* substitutional defect Pd_Mo in an unsupported 2H-MoTe2 sheet one monolayer thick: HSE06 hybrid DFT (remark: such sites, shapes and spins missed their lab check) minimum Pd–Te distance for defect charge +2 2.65 Å, Bader net charge on palladium in charge state +2 -0.33 e, minimum Pd–Te distance for defect charge 0 2.64 Å, Bader net charge on palladium in charge state 0 -0.31 e, minimum Pd–Te distance for defect charge -1 2.67 Å, Bader net charge on palladium in charge state -1 -0.28 e